Calculated properties

PET-OMat-S+D3(BJ) (machine-learned potential) gives neutral interstitial sulfur (S$_{i}$) in monoclinic SrS$_{2}$ (strontium disulfide) in C2/c (24-atom cell, Sr-rich) a formation enthalpy of 3.20 eV.
GGA-PBEsol gives a neutral silicon vacancy (V$_{Si}$) (site 5 of 6) in monoclinic SnSi$_{6}$ (tin silicide) in C2/m (42-atom cell, Si-rich) (remark: doubtful) a formation enthalpy of 3.08 eV.
vdW-DF predicts that a neutral cesium vacancy (V$_{Cs}$) in monoclinic CsAgAu$_{2}$Se$_{2}$ (cesium silver gold selenide) in C2/m (36-atom cell, from the pure elements) (remark: doubtful: it includes the strain energy of another functional's geometry) has a formation enthalpy of 3.96 eV.
r²SCAN predicts that a neutral fluorine vacancy (Vac$_{F}$) (site 2 of 2) in monoclinic RbH$_{4}$VO$_{2}$F$_{4}$ in C2/c (24-atom cell, from the pure elements) has a formation enthalpy of 5.39 eV.
GGA-PBEsol predicts that a neutral yttrium antisite on the scandium site (Y$_{Sc}$) (site 2 of 2) in monoclinic Y$_{2}$Sc$_{4}$InN$_{7}$ (yttrium scandium indium nitride) in C2/m (42-atom cell, from the pure elements) has a formation enthalpy of 0.53 eV.
PET-OMat-S (machine-learned potential) gives a neutral ruthenium antisite on the gallium site (Ru$_{Ga}$) in trigonal Sc$_{3}$RuCo$_{2}$Ga$_{3}$ intermetallic in P31m (27-atom cell, from the pure elements) a formation enthalpy of 1.26 eV.
HSE gives neutral interstitial cesium (Cs$_{i}$) in trigonal CsVS$_{2}$O$_{8}$ in P$\bar{3}$ (36-atom cell, from the pure elements) (remark: doubtful: it includes the strain energy of another functional's geometry) a formation enthalpy of 0.40 eV.
PET-OMat-S (machine-learned potential) predicts that a neutral Ti vacancy in Zr3TiN4 in Cmmm (32-atom cell, from the pure elements) has a formation enthalpy of 2.61 eV.
GGA-PBEsol gives neutral interstitial gallium (Ga$_{i}$) in orthorhombic InGa$_{7}$P$_{2}$As$_{6}$ in Cmm2 (32-atom cell, from the pure elements) a formation enthalpy of 2.66 eV.
SevenNet-l3i5 (machine-learned potential) predicts that a neutral indium antisite on the magnesium site (In$_{Mg}$) (next to 1 Ga, 8 In and 3 Mg) in triclinic Mg$_{4}$In$_{5}$Ga intermetallic in P$\bar{1}$ (30-atom cell, from the pure elements) has a formation enthalpy of 0.28 eV.
PET-OMat-S (machine-learned potential) gives a neutral barium vacancy (V$_{Ba}$) in trigonal Na$_{3}$Ba$_{3}$PBi$_{2}$ in P31m (27-atom cell, from the pure elements) a formation enthalpy of 2.86 eV.
PET-OMat-S (machine-learned potential) predicts that a neutral platinum antisite on the nickel site (Pt$_{Ni}$) (next to 4 Ni and 8 Pt) in monoclinic MoPt$_{4}$Ni$_{3}$ intermetallic in C2/m (32-atom cell, from the pure elements) has a formation enthalpy of 0.14 eV.